{"compound": "beta-trisilicon tetranitride", "system": "Nᵢ center, ground-state structure at each charge state q", "method": "r2SCAN", "remark": "not checked against measurements", "relaxation volume in charge state -1 with the Fermi level at the valence band maximum [Å3]": 7.5, "ΔV_rel (q = -1, EF = EC) [Å3]": 5.2, "sensitivity of the defect formation energy to biaxial tensile strain in the (001) plane, charge state -1, electron chemical potential at the VBM [meV/%]": -174, "strain derivative of the defect formation energy for uniaxial stress along [100] (tensile strain positive), charge state -1, EF at the VBM, minimum over defect orientations [meV/%]": -202, "max. dE_f/dε over orientations (uniaxial stress ∥ [100], tensile ε > 0, q = -1, EF = E_VBM) [meV/%]": 59}
{"compound": "sapphire (aluminium oxide)", "system": "C(Al) center, ground-state structure at each charge state q", "method": "DD-r²SCAN", "remark": "not checked against measurements", "relaxation volume in charge state 0 [Å3]": -0.3}
{"compound": "cubic aluminium", "space_group": "Fm-3m", "system": "Va(Al) center", "method": "r2SCAN", "remark": "the same calculation in PBEsol missed its lab check", "V_rel [Å3]": -4.0, "rate of change of formation energy with (111) in-plane biaxial tensile strain [meV/%]": 27, "dE_f/dε (uniaxial stress ∥ [100], tensile ε > 0) [meV/%]": 8}
{"compound": "monoclinic HfO2", "space_group": "P21/c", "system": "Au on Hf's site, in its lowest form at each charge", "method": "HSE06", "remark": "not checked against measurements", "relaxation volume in charge state +1 with the Fermi level at the valence band maximum [Å3]": 0.2, "ΔV_rel (q = +1, EF = EC) [Å3]": 0.3, "sensitivity of the defect formation energy to biaxial tensile strain in the (001) plane, charge state +1, electron chemical potential at the VBM [meV/%]": 106, "formation energy strain slope, uniaxial tension ∥ [100], q = +1, EF − E_VBM = 0 [meV/%]": 23}
{"compound": "cubic ruthenium monoaluminide", "space_group": "Pm-3m", "system": "Va(Ru) center", "method": "r2SCAN", "relaxation volume V_rel calculated with a supercell of 216 lattice sites [Å3]": -1.9, "distance from the vacancy to the nearest Al atom [angstrom]": 2.59}
{"compound": "diamond (carbon)", "system": "(Mg(C) + B(C)) complex, ground-state structure at each charge state q", "method": "DD-r²SCAN", "relaxation volume in charge state 0 [Å3]": 10.8, "minimum dE_f/dε over defect orientations for biaxial tensile strain in the (001) plane, charge state 0 [meV/%]": -614, "biaxial strain coefficient of the defect formation energy ((001) plane, tensile positive), highest value over all orientations, charge state 0 [meV/%]": -542, "lowest slope of formation energy vs. tensile strain among defect orientations, uniaxial stress along [110], charge 0 [meV/%]": -350, "strain derivative of the defect formation energy for uniaxial stress along [110] (tensile strain positive), charge state 0, maximum over defect orientations [meV/%]": -258}
{"compound": "cubic copper", "space_group": "Fm-3m", "system": "Cu vacancy at the energy maximum along the 1/6[11-2] slip on (111)", "method": "r2SCAN", "V_rel (far from the fault) [Å3]": -3.7}
{"compound": "beta-gallia", "system": "Va(Ga) center, ground-state structure at each charge state q", "method": "HSE06", "remark": "not checked against measurements", "relaxation volume in charge state -3 with the Fermi level at the valence band maximum [Å3]": 4.5, "ΔV_rel (q = -3, EF = EC) [Å3]": -17.7, "sensitivity of the defect formation energy to biaxial tensile strain in the (001) plane, charge state -3, electron chemical potential at the VBM [meV/%]": 20, "formation energy strain slope, uniaxial tension ∥ [100], q = -3, EF − E_VBM = 0 [meV/%]": -78}
{"compound": "diamond cubic elemental silicon", "system": "(N(Si) + Al(Si)) complex, ground-state structure at each charge state q", "method": "HSE06", "relaxation volume in charge state -1 with the Fermi level at the valence band maximum [Å3]": -14.4, "ΔV_rel (q = -1, EF = EC) [Å3]": -11.5, "minimum dE_f/dε over defect orientations for biaxial tensile strain in the (001) plane, q = -1, EF at the VBM [meV/%]": 93, "(dE_f/dε_∥)_max over orientations, (001) biaxial strain, tension positive, q = -1, EF = E_VBM [meV/%]": 146, "strain derivative of the defect formation energy for uniaxial stress along [110] (tensile strain positive), charge state -1, EF at the VBM, minimum over defect orientations [meV/%]": -12, "max. dE_f/dε over orientations (uniaxial stress ∥ [110], tensile ε > 0, q = -1, EF = E_VBM) [meV/%]": 116}
{"compound": "cubic boron monoarsenide", "system": "Naᵢ center, in the lowest-lying minimum on its diffusion path", "method": "HSE06", "remark": "not checked against measurements", "relaxation volume in charge state +1 with the Fermi level at the valence band maximum [Å3]": 16.7, "ΔV_rel (q = +1, EF = EC) [Å3]": 15.6}
{"compound": "cubic rhodium aluminide", "space_group": "Pm-3m", "system": "diffusion of interstitial N, rate-limiting transition state for 3D diffusion, N with 2 Al and 2 Rh neighbors", "method": "r2SCAN", "remark": "rough, from a coarse k-mesh", "V_rel [Å3]": 11.1}
{"compound": "2H-aluminium nitride", "system": "Sr(Al) center, ground-state structure at each charge state q", "method": "DD-r²SCAN", "remark": "not checked against measurements", "relaxation volume in charge state 0 [Å3]": 16.2, "strain derivative of the formation energy in charge state 0 under tensile biaxial strain in the (001) plane [meV/%]": -359, "lowest slope of formation energy vs. tensile strain among defect orientations, uniaxial stress along [100], charge 0 [meV/%]": -135, "strain derivative of the defect formation energy for uniaxial stress along [100] (tensile strain positive), charge state 0, maximum over defect orientations [meV/%]": -114}
{"compound": "rock-salt zirconium mononitride", "space_group": "Fm-3m", "system": "O(N) center", "method": "RPBE", "remark": "not checked against measurements", "V_rel [Å3]": 0.7, "rate of change of formation energy with (001) in-plane biaxial tensile strain [meV/%]": -16, "dE_f/dε (uniaxial stress ∥ [100], tensile ε > 0) [meV/%]": -6}
{"compound": "wurtzite gallium(III) nitride", "space_group": "P6₃mc", "system": "Hg(Ga) center, ground-state structure at each charge state q", "method": "DD-r²SCAN", "remark": "not checked against measurements", "relaxation volume in charge state 0 [Å3]": 10.0, "strain derivative of the formation energy in charge state 0 under tensile biaxial strain in the (001) plane [meV/%]": -165, "lowest slope of formation energy vs. tensile strain among defect orientations, uniaxial stress along [100], charge 0 [meV/%]": -85, "strain derivative of the defect formation energy for uniaxial stress along [100] (tensile strain positive), charge state 0, maximum over defect orientations [meV/%]": -41}
{"compound": "orthorhombic disilicon dinitride oxide", "space_group": "Cmc2₁", "system": "Zn(Si) center, ground-state structure at each charge state q", "method": "HSEsol", "remark": "not checked against measurements", "relaxation volume in charge state -1 with the Fermi level at the valence band maximum [Å3]": 11.1, "ΔV_rel (q = -1, EF = EC) [Å3]": 1.7}
{"compound": "fluorite-type nickel disilicide", "system": "Zr(Ni) center", "method": "r2SCAN", "remark": "not checked against measurements", "V_rel [Å3]": 22.9, "rate of change of formation energy with (001) in-plane biaxial tensile strain [meV/%]": -141, "dE_f/dε (uniaxial stress ∥ [100], tensile ε > 0) [meV/%]": -42}